Calculated properties

| crystal | space group | case | theory | ionization energy [eV] | experiment |
|---|---|---|---|---|---|
| orthorhombic magnesium silicon nitride (100) surface | - | 10.6 Å thick layer | GGA-PBE | 4.76 | - |
| Al2CTe | R3m | (11-20) surface, 3.6 Å film | WC | 4.88 | - |
| Ge₅Si (010) surface | Imm2, orthorhombic | H-passivated thin film, t = 6.1 Å | HSE06@PBE | 5.09 | - |
| potassium iodide (001) surface | Fm-3m, cubic | 18.0 Å thick layer | GGA-PBEsol | 5.75 | KI (Fm-3m): ionisation energy = 7.19 eV (photoelectric threshold) |
| 3C-carborundum (110) surface | F-43m, cubic | H-passivated thin film, t = 9.3 Å | rSCAN | 5.35 | - |
| Sc₂Ge₂S₅ | P-3m1, trigonal | freestanding sheet, layer number N = 1 | optB88-vdW | 6.23 | - |
| germanium carbide | - | freestanding sheet | HSE06 hybrid DFT | 5.27 | - |
| Sc₃InAlN₅ (110) surface | I4mm, tetragonal | 6.7 Å thick layer | GGA-PBEsol | 3.90 | - |
| BaAu₂PbO₄ (010) surface | C2/m, monoclinic | 7.6 Å thick layer | PW91 | 4.58 | - |
| TaVO5 | P21/m | (010) surface, 7.4 Å film | vdW-DF-cx | 6.42 | - |
| chalcopyrite CuInS2 | I-42d | (110) surface, 9.7 Å film | GGA-PBE | 5.09 | CuInS2 (I-42d): ionisation energy = 5.05 eV |
| 2H-molybdenum(IV) telluride | - | freestanding sheet, number of layers: 4 | optB88-vdW | 4.98 | MoTe2 (P63/mmc): ionisation energy = 4.9 eV ((0001) face, photoemission) |